Calculated properties

## triclinic TaNb₃O₁₀ (P1), neutral vacancy on the O sublattice (V(O)) (site 9 of 10), 28-atom cell
HSE06 results
mean outward displacement of first-shell atoms from the defect site: -0.009 Å
max. displacement of host atoms: 0.145 Å

## Cd5ZnS2Se4 (P31m), neutral S-on-Cd antisite (next to 1 S and 3 Se), 36-atom cell
r2SCAN results
mean outward displacement of first-shell atoms from the defect site: 0.040 Å
max. displacement of host atoms: 0.302 Å

## tetragonal MgLaPd₂Zn (I4̄m2), neutral Zn on the Pd site (Zn(Pd)), 25-atom cell
r2SCAN results
mean outward displacement of first-shell atoms from the defect site: -0.027 Å
max. displacement of host atoms: 0.086 Å

## Ba2InTe4 (P21/m), neutral Te-on-In antisite, 28-atom cell
r2SCAN results
mean outward displacement of first-shell atoms from the defect site: 0.112 Å
max. displacement of host atoms: 0.536 Å

## CaAuCuGe2 (I-4m2), neutral Cu vacancy, 25-atom cell
r2SCAN results
mean outward displacement of first-shell atoms from the defect site: 0.052 Å
max. displacement of host atoms: 0.065 Å

## monoclinic IrAu₂Zn₅ (C2/m), neutral vacancy on the Au sublattice (V(Au)), 32-atom cell
r2SCAN results
mean outward displacement of first-shell atoms from the defect site: -0.068 Å
max. displacement of host atoms: 0.099 Å

## triclinic Ti₈C₃N₅ (P1̄), neutral N on the C site (N(C)) (site 2 of 2), 32-atom cell
r2SCAN results
mean outward displacement of first-shell atoms from the defect site: 0.008 Å
max. displacement of host atoms: 0.016 Å

## trigonal SnGe₁₂Si₃ (P3m1), neutral vacancy on the Ge sublattice (V(Ge)) (site 11 of 12), 64-atom cell
r2SCAN results
mean outward displacement of first-shell atoms from the defect site: -0.255 Å
max. displacement of host atoms: 0.339 Å

## tetragonal BaFeSi₃ (I4mm), neutral vacancy on the Si sublattice (V(Si)) (5-fold site), 25-atom cell
r2SCAN results
mean outward displacement of first-shell atoms from the defect site: 0.388 Å
max. displacement of host atoms: 0.388 Å

## rhombohedral Au₂GeSb (R3̄m), neutral vacancy on the Sb sublattice (V(Sb)), 28-atom cell
r2SCAN results
remark: doubtful: the cell's symmetry or starting geometry may have kept it from a lower structure
mean outward displacement of first-shell atoms from the defect site: -0.722 Å
max. displacement of host atoms: 0.740 Å

## rhombohedral CaZnPH (R3̄m), neutral vacancy on the H sublattice (V(H)), 32-atom cell
r2SCAN results
mean outward displacement of first-shell atoms from the defect site: -0.053 Å
max. displacement of host atoms: 0.061 Å

## tetragonal Sr₂PdPt₃Sb₄ (P4̄m2), neutral Sb on the Sr site (Sb(Sr)), 30-atom cell
r2SCAN results
mean outward displacement of first-shell atoms from the defect site: -0.028 Å
max. displacement of host atoms: 0.227 Å